gas-phase reaction Mg(acac)2(OH2) → Mg(acac)2 + H2O, acac: acetylacetonato / PBE0-D3(BJ) / length of the Mg-O bond to the dissociating ligand before dissociation: 2.122 angstrom / sum of Wiberg-Mayer bond orders to the leaving ligand: 0.11 / relaxed force constant of the dissociating bond: 54 N/m / q_Bader(leaving ligand) in the reactant: 0.01 e / non-ZPE-corrected dissociation energy to fragments in their unrelaxed geometries: 78 kJ mol⁻¹